Computed values

formula & symmetry & method & remark & result \\
\hline
Cs2 Ho1 Np3 O12 & R$\bar{3}$m & r²SCAN & 4f levels left out & net moment of the non-4f electrons 2 μB per formula unit; magnetization excluding 4f moments 0.069 T; degree of spin polarisation at the Fermi energy in per cent (4f moments omitted) 100 \\
Cs2 Pa1 Pr2 Se6 & C2/m & r²SCAN+rVV10 & - & net moment of the non-4f electrons 1 μB per formula unit; magnetization excluding 4f moments 0.029 T \\
N2 Np1 Sm1 Te1 & P2$_1$/m & r²SCAN & - & net moment of the non-4f electrons 2 μB per formula unit; magnetization excluding 4f moments 0.22 T \\
Ge1 Sm1 Ti1 & I4/mmm & r²SCAN & - & net moment of the non-4f electrons 1.96 μB per formula unit; magnetization excluding 4f moments 0.34 T; degree of spin polarisation at the Fermi energy in per cent (4f moments omitted) 31 \\
Cr2 Dy1 Si2 & I4/mmm & r²SCAN & - & net moment of the non-4f electrons 0.00 μB per formula unit \\
Nd5 O12 Tc2 & C2/m & r²SCAN & - & net moment of the non-4f electrons 0.00 μB per formula unit \\
Cu2 Er2 O5 & Pna2$_1$ & r²SCAN & - & net moment of the non-4f electrons 0.00 μB per formula unit \\
Cl10 Co1 Pm6 & P$\bar{1}$ & r²SCAN+rVV10 & - & net moment of the non-4f electrons 0.00 μB per formula unit \\
O12 Pt2 Sm5 & C2/m & r²SCAN & 4f levels left out & net moment of the non-4f electrons 1 μB per formula unit; magnetization excluding 4f moments 0.043 T; degree of spin polarisation at the Fermi energy in per cent (4f moments omitted) -93 \\
Ba2 Mo1 Nd1 O6 & P$\bar{1}$ & r²SCAN+U & - & net moment of the non-4f electrons 0.00 μB per formula unit \\
CsTmMnBr6 & P312 & r²SCAN+U+rVV10 & - & net moment of the non-4f electrons 5 μB per formula unit; magnetization excluding 4f moments 0.17 T \\
Rh1 Sm3 & Pnma & r²SCAN & - & net moment of the non-4f electrons 0.44 μB per formula unit; magnetization excluding 4f moments 0.045 T; degree of spin polarisation at the Fermi energy in per cent (4f moments omitted) 4 \\
TmIr & Pm-3m & r²SCAN & - & net moment of the non-4f electrons 0.05 μB per formula unit; magnetization excluding 4f moments 0.016 T; degree of spin polarisation at the Fermi energy in per cent (4f moments omitted) 22 \\
Pa1 Se6 Tl2 Tm2 & C2/m & r²SCAN+rVV10 & - & net moment of the non-4f electrons 1 μB per formula unit; magnetization excluding 4f moments 0.035 T \\
Ho1 Ir1 & Pm$\bar{3}$m & r²SCAN & - & net moment of the non-4f electrons 0.00 μB per formula unit \\
Cr1 O4 Tm1 & I4$_1$22 & r²SCAN+U & - & net moment of the non-4f electrons 1 μB per formula unit; magnetization excluding 4f moments 0.15 T \\
Cu2 Ho2 O5 & Pna2$_1$ & r²SCAN+U & - & net moment of the non-4f electrons 0.00 μB per formula unit \\
Mo1 Nd3 O7 & P2$_1$2$_1$2$_1$ & r²SCAN+U & - & net moment of the non-4f electrons 0.00 μB per formula unit \\
Fe5 P3 Tb1 & Pnma & r²SCAN & - & net moment of the non-4f electrons 0.00 μB per formula unit \\
Dy1 Mn6 Sn6 & P6/mmm & r²SCAN & - & net moment of the non-4f electrons 0.00 μB per formula unit \\
DyZn & Pm-3m & r²SCAN & - & net moment of the non-4f electrons 0.13 μB per formula unit; magnetization excluding 4f moments 0.034 T; degree of spin polarisation at the Fermi energy in per cent (4f moments omitted) 7 \\
Cu3 Er1 O8 Pb2 Sr2 & P4/mmm & r²SCAN+U & - & net moment of the non-4f electrons 0.00 μB per formula unit \\
Ca3Tb2PuN6 & C2/m & r²SCAN & - & net moment of the non-4f electrons 2 μB per formula unit; magnetization excluding 4f moments 0.13 T \\
Dy1 Ga1 Mn1 & P$\bar{6}$2m & r²SCAN & - & net moment of the non-4f electrons 0.00 μB per formula unit \\